{"compound": "Heusler TiFe₂Sn", "space_group": "No. 225", "system": "+5.4% shear strain between [001] and [110]", "method": "MACE-MPA-0 (machine-learned potential)", "remark": "without LO-TO splitting", "highest-frequency Γ mode without LO–TO splitting [1/cm]": 257}
{"compound": "Na₂LiSbSe₄", "space_group": "No. 82", "method": "PET-OMat-S (machine-learned potential)", "ΔEf [eV atom⁻¹]": -0.74}